Simulation summary

formula  space group  functional  result
C1 N1 Nb1 W1  Pmm2  WC  DOS within ~0.2 eV of EF 0.116 states/eV per atom
Al2 Cu1  Immm  r²SCAN  DOS within ~0.2 eV of EF 0.329 states/eV per atom; average electron speed at the Fermi level 11.21 10⁵ m/s